DFT results

1. atomic H adsorbed on Si-terminated CoSi2(111) precovered with 3.4 (EtCp) per nm², supercell area of 1.49 nm²: r2SCAN+rVV10//rev-vdW-DF2 (remark: the same calculation in rev-vdW-DF2 missed its lab check on clean surfaces; the layer has a lower arrangement that the search missed) formation energy (against H2(g)) -0.69 eV
2. N on O's site with added H near the interface of amorphous HfO2 on amorphous In2O3, 2.3 Å into the amorphous In2O3 from interface 1: HSE06 (remark: one site in one model; the passivant doesn't stay bonded at the defect; this method missed its lab check) isotropic N-14 hyperfine coupling of the atom with the most spin (charge state +3) 27.6 MHz
3. reaction NH* + O* → OH* + N* on Sc/Si-terminated ScSi(010) (axes c < a < b): harmonic transition-state theory on rev-vdW-DF2 (remark: this method missed its lab check on barriers; a lower minimum lies just before the saddle) log10 of the forward rate constant in s⁻¹ (200 °C, per site at unit coverages) 12.1, log10 of the forward rate constant in s⁻¹ (300 °C, per site at unit coverages) 12.2, log10 of the forward rate constant in s⁻¹ (400 °C, per site at unit coverages) 12.3
4. O vacancy with 2 N in place of 2 O beside it near the interface of amorphous Al2O3 on amorphous InGaZnO4, z = 2.4 Å into amorphous InGaZnO4, with z = 0 at interface 1: HISS (remark: one site in one model; involves a charge at which two N have bonded as N2 or its anion; the defect moves or rebonds away from this site; includes a wider rearrangement of the stack; an unsure charge correction; the same calculation in HSE06 missed its lab check) transition level above valence band of amorphous InGaZnO4 (+6/+5) 1.61 eV
5. Ba1 O3 Sn1 (space group Pm-3m), cubic perovskite, uniaxial tensile stress along [100], all other stress components zero: PBEsol (remark: not checked against measurements; in r2SCAN an instability sets in before the peak) engineering tensile strain at the peak stress 22.5 %
6. clean Pt(110), recoil ejection of Pt from the surface, primary knock-on atom: outermost Pt with 7 Pt–Pt bonds to the surface, 6.973 eV along the outward normal, 0.87 nm² simulation cell, 0 K, one trajectory: r2SCAN molecular dynamics rise of the Pt (at 236.06 fs) 3.53 Å, rise of the Pt (at 314.06 fs) 4.00 Å
7. amorphous multicomponent oxide with In, Ga and Zn cations in a mole ratio of 1:3:2, O atom (bonded to 3 Ga; 3.63 Å from the defect) at interstitial H (charge -1; as a hydroxyl; nearest metals Ga at 2.4 Å, Zn at 2.5 Å, In at 2.6 Å, Zn at 2.8 Å and Zn at 2.8 Å): r²SCAN (remark: such values missed their lab check; a learned potential made the glass; metals trap two of the electrons, and in HSE06 such forms are almost never as stable as charge +1) quadrupole coupling C_Q of ¹⁷O 4.57 MHz, field-gradient asymmetry η 0.85
8. monoclinic ZrO2 (space group P21/c), La on Zr's site next to a vacancy of O, charge -2, spin 1/2, on the O site with 3 Zr at a mean 2.09 Å, about C1 symmetry, nucleus: Zr with 6 O at 2.05 to 2.35 Å, 3.31 Å from the atom with the most spin: DD-PBE0 on HSE06 geometries net spin on the atom (in its Voronoi cell) -0.020 electrons
9. ordered Hf0.5Zr0.5O2 (space group Pc), complex formed by lanthanum incorporated on the hafnium sublattice and aluminum incorporated on the zirconium sublattice, polar orthorhombic phase, Hf and Zr in alternate (001) planes, charge -1, spin 1/2, about C1 symmetry, nucleus: Al with 5 O at 1.84 to 1.99 Å, part of the defect, 1.88 Å from the atom with the most spin: PBEsol on HSE06 geometries (remark: this charge is never the stable one) quadrupole coupling eQVzz/h of ²⁷Al 3.70 MHz, net spin on the atom (in its Voronoi cell) -0.003 electrons
10. product complex of the gas-phase abstraction Rh(Me-amd)(CO)2 + O → Rh(CH3NC(CH3)NCH2)(CO)2 + OH, triplet; Me-amd: N,N'-dimethylacetamidinate: ωB97M-V//ωB97X-D3(BJ) (remark: not checked against measurements) enthalpy at 298 K relative to the separated reactants -191.8 kJ/mol
11. encounter complex of CoCl2 and H2O en route to the oxidative-addition product CoH(OH)Cl2 in the gas phase, S = 3/2: PBE0-D3(BJ)//ωB97X-D3(BJ) (remark: not checked against measurements) enthalpy at 298 K relative to the separated reactants -75.9 kJ/mol
12. the reaction Ru(CH2CHCHCH2)(PhEt)* → Ru(CH2CHCHCH)(PhEt)* + H* on Ru(0001) precovered with 5.0 O per nm², 1.59 nm² cell, PhEt: ethylbenzene: harmonic transition-state theory on rev-vdW-DF2 (remark: this method missed its lab check on clean surfaces' barriers; may be too fast, as any rise to the separated fragments isn't counted) log10 of the reaction probability per collision from the gas (300 °C, if the layer doesn't block it) 0.0
13. monoclinic HfO2 (space group P21/c), complex formed by tin incorporated on the hafnium sublattice and tin incorporated on the hafnium sublattice, charge +1, spin 1/2, about C1 symmetry, nucleus: O with 3 Hf at 2.04 to 2.19 Å, 2.65 Å from the atom with the most spin: HSE06 principal ¹⁷O hyperfine value (smallest in size) 0.14 MHz, principal ¹⁷O hyperfine value (middle in size) -0.40 MHz, principal ¹⁷O hyperfine value (largest in size) -43.6 MHz, core-polarization part of the isotropic ¹⁷O hyperfine coupling 12.3 MHz
14. step Rh(acac)(CO)2* → Rh(CH3C(O)CHC(CH2)O)(CO)2* + H* on the (211) surface of rhodium precovered with 11.2 B atoms per square nanometre, 1.78 nm² cell, acac: acetylacetonate: harmonic transition-state theory on r2SCAN+rVV10//rev-vdW-DF2 (remark: the same calculation in rev-vdW-DF2 missed its lab check on clean surfaces' barriers; the slab's lower magnetic state isn't used; may be too fast, as any rise to the separated fragments isn't counted) log10 of the reaction probability per collision from the gas (300 °C) 0.0
15. an O vacancy near the interface of amorphous Al2O3 on SnO(001), 4.9 Å into the amorphous Al2O3 from interface 2, at a site bonded to 3 Al, Fermi level at the VBM of SnO, against O2 molecules: HISS (remark: one site in one model; a lower structure may be missing; not checked against measurements) formation energy (charge +2) 5.95 eV
16. hafnon (HfSiO4), complex formed by hydrogen at an interstitial site and lanthanum incorporated on the hafnium sublattice, charge +1, spin 1/2, about C1 symmetry, nucleus: O with 1 Si at 1.65 Å and 1 Hf at 2.08 Å, with the most spin: HSE06 (remark: the defect's images may have set the spin's place) isotropic ¹⁷O hyperfine coupling a -59.6 MHz, axial ¹⁷O hyperfine coupling b (A∥ = a + 2b) -89.7 MHz, quadrupole coupling eQVzz/h of ¹⁷O -8.93 MHz, field-gradient asymmetry η 0.81, net spin on the atom (in its Voronoi cell) 0.545 electrons, net s spin on the atom (in its PAW sphere) 0.011 electrons
17. a-InGaZnO4 (6.9 OH/nm²), surface O atom (bonded to Ga, Zn and In, and to In of the adsorbate; 2.0 Å below the adsorbate-free surface's top heavy atom) beside the adsorbed product of the step O-In(acac)2* + H2O → O-In(OH)(acac)* + Hacac (earlier: In(acac)3 binds at O-H and loses acac as Hacac), adsorbed at a surface density of 0.86 × 10¹⁴ per cm²: HSE06 ΔSCF on r2SCAN+rVV10 geometries (remark: its lab check passed, but had no case like this; one small patch, and a learned potential made the glass; the surface is metastable, as it has a lower form; the product may have lower forms) core-level O 1s binding energy (from the vacuum level of the adsorbate-free surface, calibrated to one measured line) 535.00 eV, core-level O 1s binding-energy shift (relative to the substrate's own line) 0.46 eV
18. amorphous GaZnO_x (Ga/Zn = 5/1), Ga atom (with a share of the trapped electrons; neighbours O at 1.84, 1.94 and 2.00 Å; nearest metal Ga at 2.46 Å; 1.52 Å from the defect) at an O vacancy (charge 0; the missing O was bonded to 3 Ga; nearest metals Ga at 1.5 Å, Ga at 1.6 Å, Ga at 2.1 Å, Ga at 3.6 Å and Ga at 3.7 Å): LAK on r2SCAN geometries (remark: such values missed their lab check; a learned potential made the glass) quadrupole coupling C_Q of ⁷¹Ga -38.1 MHz, field-gradient asymmetry η 0.48
19. amorphous GaZnO_x (Ga/Zn = 2/1), O atom (bonded to 2 Ga and 1 Zn; 3.06 Å from the defect) at interstitial H (charge +1; as a hydroxyl; nearest metals Ga at 2.3 Å, Zn at 2.6 Å, Zn at 2.6 Å, Ga at 3.0 Å and Zn at 3.3 Å): HSE06 on r2SCAN geometries (remark: such values missed their lab check; a learned potential made the glass) quadrupole coupling C_Q of ¹⁷O 5.02 MHz
20. Si(OH)2F–OSi(OH)3 + H2O (aqueous Si–O cleavage, SiO2 cluster model), associative pathway in pure water, 6 extra explicit H2O: LC-ωPBE-D3(BJ)/SMD//B3LYP-D4 (remark: this method missed its lab check; in ωB97M-V/SMD it lies below a neighboring minimum, so is no barrier from that side) Gibbs energy of the second transition state relative to the separated reactants (H transfer, 25 °C) 27.8 kJ/mol, Gibbs energy of the fourth transition state relative to the separated reactants (Si-O breaks, 25 °C) 40.0 kJ/mol
21. gallium dangling bond back-bonded to three nitrogen atoms near the interface of SiO2 on polar Al0.25Ga0.75N faces, 0.6 Å into the Al0.25Ga0.75N from interface 1, the metal face, (0001), of Al0.25Ga0.75N against SiO2, total charge 0, reaction: Ga• + H2O → Ga-OH + H: LC-ωPBE (remark: one path at one site in one model; the released atom ends up bonded, not free; the end is hardly a minimum; the products have a lower arrangement; not checked against measurements) energy of the final state relative to the neutral dangling bond alone and H2O in the gas -0.30 eV
22. SiH3N(CH3)2 on Si-terminated C54 TiSi2(111) with a preadsorbed bromine density of 8.8 × 10¹⁴ atoms/cm², supercell area of 1.36 nm²: RPBE//rev-vdW-DF2 (remark: the same calculation in rev-vdW-DF2 missed its lab check on clean surfaces; the surface itself rearranges; an adsorbed state may be short-lived; it may split as it lands; the layer has a lower arrangement that the search missed; may include a further rebuilding of the surface; the layer is metastable) adsorption energy (negative if bound) 0.21 eV
23. pristine AlN (10-10) facet, C atom (bonded to H and 2 C, and to Al of the surface; one of 2 alike) of adsorbed RuCp2 (with a ligand detached from its metal), adsorbed at a surface density of 1.08 × 10¹⁴ per cm²: r2SCAN+rVV10 (remark: partly dissociated, with a bond stretched by over 18%) bond length C-H 1.09 Å, shortest bond length C-C 1.41 Å, longest bond length C-C 1.44 Å, bond length C-Al (to the surface) 2.31 Å, height above the adsorbate-free surface's top heavy atom 2.3 Å
24. WF6 adsorbed on bare tetragonal W2N(001), of the β-Mo2N type, coverage 0.68 per nm², intact: r2SCAN+rVV10 (remark: partly dissociated, with a bond stretched by over 18%; the surface is metastable, as it has a lower form) deformation energy of the surface 0.65 eV, deformation energy of the adsorbate 5.87 eV, interaction energy of the deformed adsorbate and surface -10.66 eV, nonlocal dispersion term of the adsorption energy -0.61 eV